DFT results

TPSS gives a P substitutional on C (site 3 of 4) in monoclinic NbTa5C6 in P2/m (8.33% P doping) an average DOS within approximately ±0.4 eV of the Fermi level of 0.295 states/eV per atom. r²SCAN gives L12 TaCo3 in Pm-3m an average DOS within approximately ±0.4 eV of the Fermi level of 0.829 states/eV per atom. LDA gives a Ge substitutional on Si (site 4 of 5) in monoclinic NiCo4Si10 in C2/m (1 in every 30 substituted) an average DOS within approximately ±0.4 eV of the Fermi level of 0.293 states/eV per atom. LDA predicts that a Si substitutional on P in trigonal Al2Ga2N3P in P3m1 (1 in every 4 substituted) has an average DOS within approximately ±0.4 eV of the Fermi level of 0.094 states/eV per atom. PBEsol gives rhombohedral Si2CGe in R3m (remark: doubtful) an average DOS within approximately ±0.4 eV of the Fermi level of 0.260 states/eV per atom. PBEsol gives cubic ordered Hf0.75Zr0.25N in Pm-3m an average DOS within approximately ±0.4 eV of the Fermi level of 0.295 states/eV per atom. optB86b-vdW gives orthorhombic Ag8K2Te3Se3 in Pmm2 an average DOS within approximately ±0.4 eV of the Fermi level of 0.345 states/eV per atom. PBEsol predicts that Li4CuFeCl8 in C2/m has an average DOS within approximately ±0.4 eV of the Fermi level of 0.296 states/eV per atom, a degree of spin polarisation around E_F of -51.25 % and a largest atomic spin magnetic moment of 3.603 μB. r²SCAN gives an Al substitutional on In (next to 1 Au, 10 Co and 3 In) in monoclinic In4AuCo7 in P2/m (1 in every 8 substituted) an average DOS within approximately ±0.4 eV of the Fermi level of 0.681 states/eV per atom, a degree of spin polarisation around E_F of -53.54 %, a total magnetic moment per cell of 21.06 μB and a largest atomic spin magnetic moment of 2.215 μB. PBE predicts that a Si substitutional on Be in antifluorite Be2B (1 in every 32 substituted) has an average DOS within approximately ±0.4 eV of the Fermi level of 0.253 states/eV per atom. rSCAN gives B1 ZrN an average DOS within approximately ±0.4 eV of the Fermi level of 0.314 states/eV per atom. vdW-DF-C09 predicts that trigonal GeSi5C5Sn in P3m1 has an average DOS within approximately ±0.4 eV of the Fermi level of 0.116 states/eV per atom. r²SCAN gives Al substituting for Ge in Ti2CGe MAX phase in P63/mmc (25% Al) an average DOS within approximately ±0.4 eV of the Fermi level of 0.385 states/eV per atom. PW91 gives hexagonal Laves phase Mg2Ca an average DOS within approximately ±0.4 eV of the Fermi level of 0.655 states/eV per atom. PBE gives the neutral Co vacancy in cubic Co2Sc in Fd-3m (cell size N_atoms = 24) an average DOS within approximately ±0.4 eV of the Fermi level of 1.120 states/eV per atom, a degree of spin polarisation around E_F of -47.43 % and a largest atomic spin magnetic moment of 1.246 μB. r²SCAN predicts that a neutral Si-on-Ti antisite in C54 TiSi2 (cell size N_atoms = 36) has an average DOS within approximately ±0.4 eV of the Fermi level of 0.374 states/eV per atom. PBEsol gives a neutral In-on-Ga antisite in InGaNSb in R3m (28-atom cell) an average DOS within approximately ±0.4 eV of the Fermi level of 0.246 states/eV per atom. MS2 gives monoclinic GeSiCSn in Cm an average DOS within approximately ±0.4 eV of the Fermi level of 0.109 states/eV per atom. PBE+D3(BJ) gives a neutral O vacancy (next to 3 Ir) in IrPtO4 in P-3m1 (24-atom cell) an average DOS within approximately ±0.4 eV of the Fermi level of 0.347 states/eV per atom. r²SCAN gives hexagonal AlW2N in P63/mmc an average DOS within approximately ±0.4 eV of the Fermi level of 0.481 states/eV per atom. r²SCAN predicts that cubic Hf4CN3 in Pm-3m has an average DOS within approximately ±0.4 eV of the Fermi level of 0.270 states/eV per atom. PBEsol predicts that Al substituting for Co (site 4 of 4) in Ti2TaCo9 in P4/mmm (11.1% Al) has an average DOS within approximately ±0.4 eV of the Fermi level of 0.977 states/eV per atom. r²SCAN gives the neutral Ag vacancy (site 4 of 4) in monoclinic AlAg in Pm (cell size N_atoms = 32) an average DOS within approximately ±0.4 eV of the Fermi level of 0.304 states/eV per atom. PBE predicts that a two-dimensional (2D) nanosheet of NiS has an average DOS within approximately ±0.4 eV of the Fermi level of 1.083 states/eV per atom.